AuLaMgGe₂ [I4̄m2] / PBEsol / ρ_0 × λ (∥ c): 8.360 10⁻¹⁶ Ω m² / isotropic Poisson ratio (VRH): 0.341 / polycrystalline P-wave velocity: 3.884 km s⁻¹ / transverse acoustic velocity v_T in polycrystalline form: 1.908 km s⁻¹ / Debye temperature from elastic constants: 232.6 K
Au₂BaB₂ [I4/mmm] / r2SCAN / ρ_0 × λ (∥ c): 22.45 10⁻¹⁶ Ω m²
MgRh2CuB [P4/mmm] / PBEsol / ρ_0 × λ (∥ c): 47.37 10⁻¹⁶ Ω m² / isotropic Poisson ratio (VRH): 0.305 / polycrystalline P-wave velocity: 5.976 km s⁻¹ / transverse acoustic velocity v_T in polycrystalline form: 3.162 km s⁻¹ / Debye temperature from elastic constants: 449.1 K
PtMg₂SrGe [I4mm] / r2SCAN / ρ_0 × λ (∥ c): 10.74 10⁻¹⁶ Ω m²
Zn₂BaSi₂ [P3̄m1] / r2SCAN / ρ_0 × λ (∥ c): 16.70 10⁻¹⁶ Ω m²
YLa₂Ag [I4̄m2], fixed MgLa₂Y cell / PBEsol / ρ_0 × λ (∥ c): 11.97 10⁻¹⁶ Ω m²
NiTaP [P6₃/mmc] / r2SCAN / ρ_0 × λ (∥ c): 31.06 10⁻¹⁶ Ω m²
NiBaGe [P4/nmm] / r2SCAN (remark: doubtful: two programs disagree under PBEsol) / ρ_0 × λ (∥ c): 59.90 10⁻¹⁶ Ω m²
TaHfSi2P2 [P4mm], on the lattice of TaNbSi2P2 / PBEsol / ρ_0 × λ (∥ c): 49.69 10⁻¹⁶ Ω m²
TiZrC₂ [P4/mmm] / r2SCAN / ρ_0 × λ (∥ c): 26.62 10⁻¹⁶ Ω m²
CuAg₂ [P6₃/mmc], fixed Pt₂Cu cell / PBEsol / ρ_0 × λ (∥ c): 8.294 10⁻¹⁶ Ω m²
InPd₅ [P4/mmm] / PBEsol / ρ_0 × λ (∥ c): 9.842 10⁻¹⁶ Ω m²
ThCr2Si2-type Co₂LaSi₂ / r2SCAN / ρ_0 × λ (∥ c): 9.095 10⁻¹⁶ Ω m²
MgLu₂ [P6₃/mmc], fixed Lu₂In cell / PBEsol / ρ_0 × λ (∥ c): 18.00 10⁻¹⁶ Ω m²
In₄Sr [I4/mmm], fixed KIn₄ cell / PBEsol / ρ_0 × λ (∥ c): 33.38 10⁻¹⁶ Ω m²
Ta2Nb2GeSi [P4mm] / r2SCAN / ρ_0 × λ (∥ c): 19.96 10⁻¹⁶ Ω m²
CaScCu2Al2 [P-3m1] / r2SCAN / ρ_0 × λ (∥ c): 20.80 10⁻¹⁶ Ω m²
SnGa₂Cu₂ [P3̄m1] / r2SCAN / ρ_0 × λ (∥ c): 7.343 10⁻¹⁶ Ω m²
GaYLa₂ [P4/mmm], fixed La₂YSn cell / PBEsol / ρ_0 × λ (∥ c): 13.94 10⁻¹⁶ Ω m²
Ir₂CaSiGe [I4mm] / r2SCAN / ρ_0 × λ (∥ c): 14.69 10⁻¹⁶ Ω m²
TaTi2N3 [R32] / r2SCAN / ρ_0 × λ (∥ c): 14.22 10⁻¹⁶ Ω m²
Au₂Pt₃ [P3̄m1] / r2SCAN / ρ_0 × λ (∥ c): 8.551 10⁻¹⁶ Ω m²
CuLa₂O₂ [I4/mmm], fixed La₂ZnO₂ cell / PBEsol / ρ_0 × λ (∥ c): 358.6 10⁻¹⁶ Ω m²
MoW₂Ta₃ [P3m1] / PBEsol / ρ_0 × λ (∥ c): 7.965 10⁻¹⁶ Ω m²